Computed values

[LAK] WRuIr2O8 in Cmmm, neutral Ir vacancy, 24-atom cell, from the pure elements (remark: doubtful: it includes the strain energy of another functional's geometry): formation energy = 2.1 eV
[LDA] MoNbS₂Se₂ in P6̄m2, Bi incorporated on the Mo sublattice, on 1 of 4 sublattice sites (remark: doubtful): density of states within about 0.4 eV of the Fermi level = 0.609 states/eV per atom
[PBE] Ti₄ZrSr₅O₁₅ in R3̄m: lattice constant a = 5.623 Å, lattice constant c = 34.53 Å
[LDA] W2Se3S in Cm: computed band gap = 0.8 eV